Simulation summary

- In₂Ga₂B₄As₅P₃ [No. 1]: HSE06 (remark: doubtful: it includes the strain energy of another functional's geometry) mixing energy relative to InGaB₂As₄ and InGaB₂P₄ in the Cm structure -1.851 meV/atom